Ge dangling bond back-bonded to two Ge and one O near the Al₂O₃/Ge(001) interface, 0.2 Å into the Ge from interface 2, the lower (001) face of Ge against Al2O3 by HISS (remark: one site in one model; shallow levels aren't counted) → equilibrium trap charge state with EF at Ev of Ge 1 e, most stable charge state for a Fermi level at the Ge conduction-band edge -1 e
threefold-coordinated Ge with two O and one Ge neighbours and an unpaired dangling bond, near the GeO₂/Ge(001) interface (model 2), 1.2 Å into the amorphous GeO2 from interface 1 by TASK (remark: one site in one model; shallow levels aren't counted) → equilibrium trap charge state with EF at Ev of Ge 1 e, most stable charge state for a Fermi level at the Ge conduction-band edge -1 e